Computed values

corundum-type indium oxide(0001) slab (space group R-3c), film 7.3 angstroms in thickness by PBE+D3 => valence band maximum below the vacuum level 6.8 eV [expt.: In2O3 (Ia-3): ionisation energy = 8.15 eV]
ordered Ge0.5Si0.5O2(100) slab (space group Cmmm), film 12.1 angstroms in thickness by r2SCAN => valence band maximum below the vacuum level 8.4 eV
ordered Ga0.5Al0.5Sb(010) slab (space group Cm), film 4.4 angstroms in thickness by HSE06@PBE => valence band maximum below the vacuum level 5.3 eV
zirconia, film with its surfaces parallel to the (001) planes, film thickness ~14 Å by HSE06@PBE => valence band maximum below the vacuum level 7.1 eV